Computed values

According to DFT-HSE06, a pair made of C on the O site and F at an interstitial site (C(O)–F(i)) in monoclinic hafnia (remark: the host may rearrange around C_O–F_i(-1); C_O–F_i can rearrange into a lower defect) has a transition level ε(-/0) measured from the VBM of 3.42 eV, a transition level ε(-/0) measured down from the CBM of 2.26 eV, a transition level ε(3-/-) measured from the VBM of 3.75 eV and a transition level ε(3-/-) measured down from the CBM of 1.94 eV.
At the DFT-HSE06 level, Mg on the Lu site (Mg(Lu)) in Y3LuO6 (C2) (4c site (0.25, 0.28, 0.22)) shows a transition level ε(-/+) measured from the VBM of 1.11 eV and a transition level ε(-/+) measured down from the CBM of 4.48 eV.